According to LDA, SnCdO2 [P4/nmm, No. 129] has an E_f of -1.28 eV per atom.
According to PBE+U, Rb3CoO3 [P21/c, No. 14] has an E_f of -1.48 eV per atom.
At the PET-OMat-S (machine-learned potential) level, Nb4TiCN4 [R3m, No. 160] shows an E_f of -1.02 eV per atom.
At the PET-OMAD-S (machine-learned potential) level, TaTi3Si4 [Pm, No. 6] shows an E_f of -0.79 eV per atom.
At the r²SCAN level, MgZn2O3 [P3m1, No. 156] (33% unlike-species pairs, P3m1 ordering) (remark: doubtful: it includes the strain energy of another functional's geometry) shows an E_f of -2.08 eV per atom.
At the GGA-PBEsol level, V2RuNiSi2 [R3m, No. 160] shows an E_f of -0.11 eV per atom.
At the GGA-PBE level, TbRh4Co [Cmcm, No. 63] shows an E_f of -0.19 eV per atom.
According to SevenNet-l3i5 (machine-learned potential), ordered Al0.5In0.5As [P4/mmm, No. 123] has an E_f of 0.07 eV per atom.